Calculated properties

crystal & symmetry & case & theory & remark & result \\
\hline
ScP (scandium phosphide) & P-6m2, #187 & -1.5% strain applied along the [11-20] axis & WC & - & density of electronic states g(E) within roughly 0.2 eV on either side of the Fermi level 0.135 states/eV per atom \\
Hf2TaS5Te & P3m1, #156 & (0001)-plane biaxial strain: -0.8% & DFT-LDA & - & density of electronic states g(E) within roughly 0.2 eV on either side of the Fermi level 0.367 states/eV per atom \\
Hf5C4O & R-3m, #166 & - & optB86b-vdW & - & density of electronic states g(E) within roughly 0.2 eV on either side of the Fermi level 0.274 states/eV per atom \\
2H-NbTe2 & P63/mmc & - & HSE06+D3(BJ) & - & density of electronic states g(E) within roughly 0.2 eV on either side of the Fermi level 0.751 states/eV per atom \\
RhCu & Pm-3m & - & MS-B86bl & - & density of electronic states g(E) within roughly 0.2 eV on either side of the Fermi level 1.043 states/eV per atom; average electron speed at the Fermi level 3.764 10⁵ m/s; DOS spin polarization near EF -35.79 %; highest spin magnetic moment among all atomic sites 0.829 μ_B \\
CoPt3Ni2Si3 (cobalt platinum nickel silicide) & Imm2, #44 & - & DFT-LDA & - & density of electronic states g(E) within roughly 0.2 eV on either side of the Fermi level 0.681 states/eV per atom \\
intermetallic Ag3Sn5 & Pmmm, #47 & - & DFT-LDA & doubtful & density of electronic states g(E) within roughly 0.2 eV on either side of the Fermi level 0.339 states/eV per atom \\
Zr4InGaC2 (zirconium indium gallium carbide) & R-3m, #166 & - & vdW-DF & - & density of electronic states g(E) within roughly 0.2 eV on either side of the Fermi level 0.341 states/eV per atom \\
Pt3Rh3Al2 & Pmmm & - & r²SCAN+rVV10 & - & density of electronic states g(E) within roughly 0.2 eV on either side of the Fermi level 0.634 states/eV per atom \\
Pd3Si4 & C2/m & +3% biaxial strain in the (100) plane & GGA-PBEsol & doubtful: the average over energy may be far from the value at the Fermi level itself, and can even change the other way & density of electronic states g(E) within roughly 0.2 eV on either side of the Fermi level 0.372 states/eV per atom \\
intermetallic PdNi5 & P-62m, #189 & constrained to the MnNi5 lattice & HLE17 & - & density of electronic states g(E) within roughly 0.2 eV on either side of the Fermi level 1.523 states/eV per atom; DOS spin polarization near EF -84.14 %; highest spin magnetic moment among all atomic sites 0.635 μ_B \\
Al2Ga2N3As & P3m1, #156 & - & vdW-DF-cx & - & density of electronic states g(E) within roughly 0.2 eV on either side of the Fermi level 0.109 states/eV per atom \\
Pd2CuSn & Fm-3m & at 4 GPa & OFR2 & - & density of electronic states g(E) within roughly 0.2 eV on either side of the Fermi level 0.372 states/eV per atom; average electron speed at the Fermi level 9.387 10⁵ m/s \\
Mo2S3 (molybdenum sulfide) & P21/m, #11 & +1% strain applied along the [010] axis & r²SCAN & - & density of electronic states g(E) within roughly 0.2 eV on either side of the Fermi level 0.416 states/eV per atom \\
HfTaSe4 (hafnium tantalum selenide) & P-3m1, #164 & biaxially strained by +1.5% in the (0001) plane, cell otherwise fixed & HSE06+D3(BJ) & - & density of electronic states g(E) within roughly 0.2 eV on either side of the Fermi level 0.321 states/eV per atom \\
intermetallic Mg2Y3 & P4/mmm, #123 & at a pressure of 6 GPa & HSE & - & density of electronic states g(E) within roughly 0.2 eV on either side of the Fermi level 0.804 states/eV per atom \\